compound & method & remark & result \\
\hline
amorphous SiGeWTiOx (Si:Ge:W:Ti = 40:28:24:8) & r²SCAN with HSE06's shift & a learned potential made the glass & theoretical Tauc gap 4.524 eV; refractive index n at λ = 633 nm 1.644 \\
amorphous Ge22Se48Te30 & r²SCAN with HSE06's shift & a learned potential made the glass; this method failed a lab check: Tauc gap, between like materials & theoretical Tauc gap 1.039 eV \\
amorphous Hf56Ba44 oxide & r²SCAN with HSE06's shift & a learned potential made the glass & theoretical Tauc gap 5.212 eV; refractive index n at λ = 633 nm 1.929 \\
amorphous SiMgTiOx (Si:Mg:Ti = 54:26:20) & r²SCAN with HSE06's shift & a learned potential made the glass & theoretical Tauc gap 4.705 eV; refractive index n at λ = 633 nm 1.701 \\